Calculations on 2H-MoSe2 (P63/mmc) with Re on 4.17% of the Mo sites (6.7×10²⁰ cm⁻³) (bulk layered crystal, periodic array of neutral dopants, at the undoped r2SCAN+rVV10 lattice, no spin-orbit coupling) with LAK on r2SCAN+rVV10 geometries (remark: not checked against measurements) yield a share of the conduction band edge on Re of 7.8 % and a spin splitting of the conduction band edge (minority minus majority) of 0.025 eV.